the (100) B2 RhY surface (Pm-3m) (top layer half a plane of Y, then Rh) was studied in r2SCAN, where its electron work function equals 2.30 eV.